Simulation summary

Task: estimate the r2SCAN result for Ba7Pd(BO3)6 (R-3).
Answer: formation enthalpy -2.78 eV per atom